Crystal & Symmetry & Case & Method & Result & lab value \\
\hline
YbMgGaH & P4/nmm & - & DFT (PBE) & density 6.34 g/cm3; ΔE vs. competing phases 58 meV atom⁻¹; cohesive energy 2.39 eV/atom; density of states at the Fermi level 0.64 per eV per atom & - \\
tin selenide (SnSe) & R$\bar{3}$m & - & vdW-DF-cx & density 5.83 g/cm3; ΔE vs. competing phases 84 meV atom⁻¹; density of states at the Fermi level 0.03 per eV per atom & SnSe (Pnma): density = 6.18 g/cm³ (theoretical (fully dense) density) \\
intermetallic CsPtTl & P2$_{1}$/m & no spin & DFT (r2SCAN) & density 8.32 g/cm3; density of states at the Fermi level 0.197 per eV per atom & - \\
rhombohedral KNbO$_{3}$ & - & - & DFT (r2SCAN) & density 4.59 g/cm3; cohesive energy 5.94 eV/atom & KNbO3 (orthorhombic, Amm2): density = 4.621 g/cm³ (single crystal) \\
lanthanum cobalt iodide (La$_{2}$Co$_{2}$I) & P6$_{3}$/mmc & - & r2SCAN+rVV10 & density 6.68 g/cm3; ΔE vs. competing phases -56 meV atom⁻¹; cohesive energy 4.58 eV/atom; density of states at the Fermi level 0.61 per eV per atom & - \\
intermetallic AcPt$_{4}$Bi & F$\bar{4}$3m & - & r2SCAN+rVV10 & density 16.88 g/cm3; cohesive energy 5.80 eV/atom; density of states at the Fermi level 0.329 per eV per atom & - \\
nickel manganese indium oxide (NiMnIn$_{2}$O$_{6}$) & R3 & - & r2SCAN+U & density 6.68 g/cm3; ΔE vs. competing phases 50 meV atom⁻¹ & - \\
CaHSI & Ima2 & - & r2SCAN+rVV10 & density 2.99 g/cm3; ΔE vs. competing phases 31 meV atom⁻¹; cohesive energy 3.62 eV/atom & - \\
K$_{2}$TeSe$_{2}$ & Immm & - & r2SCAN+rVV10 & density 3.97 g/cm3; ΔE vs. competing phases 16 meV atom⁻¹; cohesive energy 2.91 eV/atom & - \\
Li$_{2}$(NH$_{3}$)CN$_{2}$ & P1 & - & r2SCAN+rVV10 & density 1.24 g/cm3; ΔE vs. competing phases 43 meV atom⁻¹; cohesive energy 4.15 eV/atom & - \\
lithium tungsten oxide (Li$_{2}$WO$_{4}$) & I$\bar{4}$ & - & DFT (r2SCAN) & density 4.64 g/cm3; ΔE vs. competing phases 57 meV atom⁻¹; cohesive energy 5.58 eV/atom & - \\
MnP-type PdSi & Pnma & - & DFT (r2SCAN) & density 7.56 g/cm3; ΔE vs. competing phases 2 meV atom⁻¹; cohesive energy 4.89 eV/atom; density of states at the Fermi level 0.25 per eV per atom & density = 7.693 g/cm³ (MnP type, X-ray density) \\